DFT results

GGA-PBEsol gives BaSrCa2O2Te2 (space group P3m1) a Debye temperature (elastic) of 211.0 K.